Simulation summary

Calculations on a nanosheet of GeTe with MACE-MPA-0 (machine-learned potential) (remark: doubtful: it relaxed to a cell whose proportions differ from the given one's by over 8%) yield an in-plane ⟨Y_2D⟩ of 23.35 N/m.
With PET-OMAD-S (machine-learned potential), we obtain for a nanosheet of titanium zirconium tin selenide (TiZrSnSe6) an in-plane ⟨Y_2D⟩ of 46.91 N/m.
Calculations on a nanosheet of indium sulfide (InS) with DFT-LDA yield an in-plane ⟨Y_2D⟩ of 57.88 N/m.
With PET-OMAD-S (machine-learned potential), we obtain for a sheet of WTe2 an in-plane ⟨Y_2D⟩ of 89.74 N/m.
Calculations on a nanosheet of TlGaSSe with GGA-PBE yield an in-plane ⟨Y_2D⟩ of 47.85 N/m.
Calculations on a nanosheet of PtSSe with MACE-MPA-0 (machine-learned potential) yield an in-plane ⟨Y_2D⟩ of 59.66 N/m.
With GGA-PBE, we obtain for a nanosheet of Bi2OSe2 an in-plane ⟨Y_2D⟩ of 151.2 N/m.
Calculations on a nanosheet of ordered Mg0.5Zn0.5Cl2 with GGA-PBEsol yield an in-plane ⟨Y_2D⟩ of 38.60 N/m.